Simulation summary

Ag6Cd3Sb4Se9S3 (R3) by r²SCAN -> ΔEf -0.29 eV per atom
FeGaRh2O6 (Pc) by r2SCAN+U -> magnetization M 0.00 μB per atom
sulfurous anhydride (SO2) (Aea2) by BSE on r2SCAN -> linear dichroism at the S 1s absorption edge 0.87 Mb, BSE core-exciton binding energy of the first S K-edge peak 6.3 eV
Ni3PtZn4 (I4/mmm) by r²SCAN -> ΔEf -0.33 eV per atom
Re2GaAlSi2 (P4mm) by HSEsol, of the electrons alone, at long wavelengths -> linear birefringence 0.228, index of refraction 4.027
Y2CoAl8 (P4/mmm), spin-orbit: if heavy by r²SCAN -> ρph(300 K) along the best-conducting direction (r2SCAN, SOC-corrected where applicable) 9.83 μΩ cm, ρ_max/ρ_min over directions (r2SCAN, SOC-corrected where applicable) 3.62, electrical resistivity due to phonon scattering at 77 K in the Ziman approximation, using r2SCAN with any correction for spin-orbit interaction 1.32 μΩ cm, temperature coefficient of the phonon-limited resistivity at 300 K (r2SCAN, with any spin-orbit correction) 0.390 % per K, electron transport relaxation time τtr at 300 K (Drude model, r2SCAN, incl. any SOC correction) 18.5 fs, unscreened plasma frequency (r2SCAN, spin-orbit corrected where applicable) 4.52 eV
LiZnGaSi3AsSe (R-3m), temperature: 300 by Boltzmann equation in PET-MAD, on a structure that the potential relaxed and DFT didn't -> coherence fraction κC/κL at 300 K (MLIP, BTE) 3.18 %, fraction of the scattering of heat-carrying phonons arising from four-phonon (4ph) processes at 300 K in a Boltzmann transport calculation with a machine learning interatomic potential (MLIP) 16.0 %, phonon mean free path at which the normalized cumulative κL reaches 0.5 (BTE with an MLFF, T = 300 K) 37.9 nm, BTE-calculated a-axis lattice thermal conductivity κL at T = 300 K using a machine learning potential (MLP) 10.30 W/(m K), b-axis lattice thermal conductivity at 300 K (machine-learned interatomic potential, phonon BTE) 10.30 W/(m K), c-axis lattice thermal conductivity at 300 K from the Boltzmann transport equation with a machine-learned potential 2.87 W/(m K)
AuSi2AsP2 (Cmc21) by HSEsol -> magnetization M 0.00 μB per atom
Nb2B2C (R-3m) by r²SCAN -> superconducting gap variation over the Fermi surface (r2SCAN) 28 %, coherence length ξ of the defect-free superconductor calculated with the r2SCAN functional 14 nm, clean-limit London penetration depth (r2SCAN) 54 nm, electron–phonon coupling constant times mean square phonon energy in r2SCAN 1906 meV², r2SCAN logarithmically averaged phonon energy ħω_log 29.7 meV, thermodynamic critical field μ₀H_c(T = 0 K) 324 mT
LiSc7B8O4 (P-3m1) by r²SCAN -> atomic volume 10.3 Å³/atom
BeAl2Se4 (Fd-3m) by GGA-PBEsol -> atomic volume 19.3 Å³/atom
Ag2Be9S10 (P-4m2) by r²SCAN -> theoretical density 3.28 g/cm3, energy relative to competing phases 55 meV/atom, cohesive energy 4.32 eV per atom